Simulation summary

r2SCAN meta-GGA gives Fe1 Hf1 Sb1 Tc1 in F4̄3m a Sb 5s orbital occupancy per atom of 1.4, a band center ε_5s − E_VBM of occupied Sb states of -11.33 eV, a Sb 5p orbital occupancy per atom of 3.3 and a band center ε_5p − E_VBM of occupied Sb states of -5.19 eV.
r2SCAN meta-GGA predicts that Ti8MoGa2 in Immm has a Ga 4p orbital occupancy per atom of 2.8 and a centre of gravity of the occupied Ga 4p states with respect to the Fermi energy of -2.37 eV.
r2SCAN meta-GGA predicts that Bi4 F2 O5 in P2₁ has a F 2p orbital occupancy per atom of 5.7 and a band center ε_2p − E_VBM of occupied F states of -2.73 eV.
r2SCAN+rVV10 gives C10H13N2O7Re in P-1 a C 2p orbital occupancy per atom of 2.4, a band center ε_2p − E_VBM of occupied C states of -5.34 eV, an O 2p orbital occupancy per atom of 4.6 and a band center ε_2p − E_VBM of occupied O states of -4.76 eV.
r2SCAN meta-GGA gives KTlMo2O8 in P-3m1 a Mo 4d orbital occupancy per atom of 3.4, a band center ε_4d − E_VBM of occupied Mo states of -3.15 eV, an O 2p orbital occupancy per atom of 4.8 and a band center ε_2p − E_VBM of occupied O states of -1.51 eV.
r2SCAN meta-GGA predicts that Ga1 Ge2 V9 in Pmmm has a V 3d orbital occupancy per atom of 4.0, a centre of gravity of the occupied V 3d states with respect to the Fermi energy of -1.51 eV, a Ga 4s orbital occupancy per atom of 1.2, a centre of gravity of the occupied Ga 4s states with respect to the Fermi energy of -7.36 eV, a Ga 4p orbital occupancy per atom of 2.8 and a centre of gravity of the occupied Ga 4p states with respect to the Fermi energy of -2.82 eV.
r2SCAN+rVV10 gives As1 P1 Sr2 Zn1 in P2₁/m a P 3p orbital occupancy per atom of 4.9 and a band center ε_3p − E_VBM of occupied P states of -1.77 eV.
r2SCAN+U gives TlV4O10 in P-1 a Tl 6s orbital occupancy per atom of 1.9, a band center ε_6s − E_VBM of occupied Tl states of -3.47 eV, a Tl 6p orbital occupancy per atom of 0.4, a band center ε_6p − E_VBM of occupied Tl states of -4.62 eV, a V 3d orbital occupancy per atom of 2.9 and a band center ε_3d − E_VBM of occupied V states of -4.74 eV.
r2SCAN meta-GGA gives Ru2NbIn in Fm-3m an In 5p orbital occupancy per atom of 2.2 and a centre of gravity of the occupied In 5p states with respect to the Fermi energy of -3.95 eV.
r2SCAN meta-GGA gives beta-LaYbS₃ a S 3p orbital occupancy per atom of 4.7 and a centre of gravity of the occupied S 3p states with respect to the Fermi energy of -1.87 eV.
r2SCAN meta-GGA predicts that full-Heusler Rh₂MnGe has a Rh 4d orbital occupancy per atom of 8.4, a centre of gravity of the occupied Rh 4d states with respect to the Fermi energy of -3.31 eV, a Mn 3d orbital occupancy per atom of 5.6, a centre of gravity of the occupied Mn 3d states with respect to the Fermi energy of -3.12 eV, a Ge 4s orbital occupancy per atom of 1.4 and a centre of gravity of the occupied Ge 4s states with respect to the Fermi energy of -10.26 eV.
r2SCAN meta-GGA gives La4 Ni1 Zn3 in P4/mmm a La 5d orbital occupancy per atom of 2.6, a centre of gravity of the occupied La 5d states with respect to the Fermi energy of -1.68 eV, a La 4f orbital occupancy per atom of 0.2, a centre of gravity of the occupied La 4f states with respect to the Fermi energy of -1.04 eV, a Ni 3d orbital occupancy per atom of 8.9 and a centre of gravity of the occupied Ni 3d states with respect to the Fermi energy of -1.62 eV.